First-principles data

Formula, Space group, Case, Theory, Result
Sr2Co6Al3Ga, P-6m2, -, SevenNet-0 (machine-learned potential), bulk modulus B_0 112 GPa
Heusler GaCu2Sc, Fm-3m, -, PBEsol+SOC, electronic DOS in a window of about ±0.2 eV centered on the Fermi energy 0.343 states/eV per atom; mean Fermi speed 6.116 10⁵ m/s
B4P3Sb, Amm2, "+1.5% uniaxial strain along [001], other dimensions held", GFN1-xTB (tight binding), computed minimum direct energy gap 1.154 eV
Mg3Zn5S7Se, P3m1, -, PBEsol, bulk modulus B_0 68 GPa
Sn2ZrS2Se4, P3m1, -, vdW-DF, electron effective mass 0.51 m_0
NbTi3N4, Pmmm, on the lattice of HfTi3N4, PBEsol+SOC, computed bandgap 0.00 eV
SeTe2, P1, -1% biaxial strain in the (001) plane, LDA, frequency of the lowest Γ-point optical mode (negative values denote imaginary frequencies) 52.92 cm^-1
Zn3CdMgS5, R3m, -2% uniaxial strain along [1-100], r2SCAN, frequency of the lowest Γ-point optical mode (negative values denote imaginary frequencies) 34.97 cm^-1